Simulation summary

RPA@PBEsol//r2SCAN+rVV10 gives SiCl4 adsorbed on α-cristobalite SiO2(101) with 4.9 Si-H per nm² (coverage 0.61 per nm², intact) (remark: not checked against measurements) an adsorption energy (negative if bound) of -0.24 eV.